{"formula": "SnCrTe3", "case": "2D sheet", "xc": "PBE", "highest spin magnetic moment among all atomic sites [μB]": 2.976}